{"formula": "ordered K0.5Na0.5TlCl4", "sg": "I-4, No. 82", "xc": "TM", "volume [Å³ per atom]": 27.5}
{"formula": "ordered Al2Se0.5S2.5", "sg": "Cm, No. 8", "xc": "rVV10", "volume [Å³ per atom]": 20.7}
{"formula": "V3Ag2", "sg": "I4/mmm, No. 139", "xc": "DFT (PBEsol)", "volume [Å³ per atom]": 14.5}
{"formula": "ordered K2SiAs0.5P1.5", "sg": "Cm, No. 8", "xc": "PBEsol+D3(BJ)", "volume [Å³ per atom]": 25.6}
{"formula": "Ru5Ni3", "sg": "P3m1, No. 156", "xc": "SevenNet-l3i5 (machine-learned potential)", "volume [Å³ per atom]": 13.2}
{"formula": "KNa2YBr3Cl3", "sg": "P1", "xc": "r2SCAN meta-GGA", "volume [Å³ per atom]": 30.5}
{"formula": "ordered Ga0.4Al0.6P", "sg": "Cm, No. 8", "xc": "DFT-LDA", "volume [Å³ per atom]": 20.1}
{"formula": "V2MoNi", "sg": "P4/mmm, No. 123", "xc": "r²SCAN+rVV10", "volume [Å³ per atom]": 13.0}
{"formula": "ordered HfTe1.5Se1.5", "sg": "Pm, No. 6", "xc": "rVV10", "volume [Å³ per atom]": 27.3}
{"formula": "Ti5MoC6", "sg": "C2/m, No. 12", "xc": "PET-OMat-S (machine-learned potential)", "volume [Å³ per atom]": 10.2}
{"formula": "Sc6Zn2Cd3Si", "sg": "Amm2, No. 38", "xc": "HISS", "volume [Å³ per atom]": 20.1}
{"formula": "Li5NBr2", "sg": "Immm", "xc": "MACE-MPA-0 (machine-learned potential)", "volume [Å³ per atom]": 17.3}